Computed values

According to EAM (force field), trigonal PtCuAl3 in P3m1 (+2% biaxial strain parallel to (0001), zero out-of-plane strain) (remark: doubtful: it relaxed to a cell whose proportions differ from the given one's by over 8%; without LO-TO splitting) has a highest zone-center phonon frequency of 309 cm-1.
At the PET-OMat-S (machine-learned potential) level, orthorhombic ordered Mg0.5Zn0.5Te0.25Se0.75 in Fmm2 (remark: without LO-TO splitting) shows a highest zone-center phonon frequency of 284 cm-1.
According to PET-OMAD-S (machine-learned potential), orthorhombic Sc2InN3 in Immm ((001) biaxial strain, ε = +2.4%) (remark: without LO-TO splitting) has a highest zone-center phonon frequency of 530 cm-1.
According to GGA-PBE, tetragonal KCuH3 in I4/mcm ((001) biaxial strain, ε = +3%) (remark: without LO-TO splitting) has a highest zone-center phonon frequency of 1560 cm-1.
At the MACE-MPA-0 (machine-learned potential) level, NaTiO2 in R-3m (on the lattice of NaScO2) (remark: without LO-TO splitting) shows a highest zone-center phonon frequency of 446 cm-1.
At the PET-OMat-S (machine-learned potential) level, rock-salt NbC in Fm-3m (-1.6% biaxial strain in the (001) plane) (remark: without LO-TO splitting) shows a highest zone-center phonon frequency of 534 cm-1. In the lab, unstrained NbC (Fm-3m) shows a zone-centre TO phonon of 17 THz (zone-centre optical mode, TO and LO not distinguished).
At the r²SCAN level, ZrN in P63/mmc (-2% uniaxial strain along [1-100]) (remark: without LO-TO splitting) shows a highest zone-center phonon frequency of 623 cm-1.
At the GGA-PBEsol level, B1 TiC (at a pressure of 4 GPa) (remark: without LO-TO splitting) shows a highest zone-center phonon frequency of 554 cm-1.
According to GGA-PBEsol, trigonal Sc2AlN3 in P-3m1 (remark: without LO-TO splitting) has a highest zone-center phonon frequency of 698 cm-1.
According to GGA-PBEsol, a 2D sheet of ordered Hf0.5Ti0.5Se2 (at the lattice parameters of HfZrSe4) (remark: without LO-TO splitting) has a highest zone-center phonon frequency of 251 cm-1.
According to rigid-ion Morse (force field), rhombohedral Mg3Zn4O7 in R3m (remark: without LO-TO splitting) has a highest zone-center phonon frequency of 705 cm-1.
According to MACE-MPA-0 (machine-learned potential), orthorhombic Ti2NBr in Pmm2 (remark: without LO-TO splitting) has a highest zone-center phonon frequency of 351 cm-1.
At the BLYP level, cubic Li3Ag in Fm-3m (+2.4% biaxial strain parallel to (001), zero out-of-plane strain) (remark: without LO-TO splitting) shows a highest zone-center phonon frequency of 367 cm-1.
At the r²SCAN+rVV10 level, trigonal ZrSe2 in P-3m1 (remark: without LO-TO splitting) shows a highest zone-center phonon frequency of 252 cm-1.
At the MACE-MPA-0 (machine-learned potential) level, orthorhombic TaW in Cmmm (uniaxially strained by -1.5% along [010]) (remark: without LO-TO splitting) shows a highest zone-center phonon frequency of 182 cm-1.
According to PET-MAD-S 1.6 (machine-learned potential), Ga3PAsSb in P3m1 (remark: without LO-TO splitting) has a highest zone-center phonon frequency of 342 cm-1.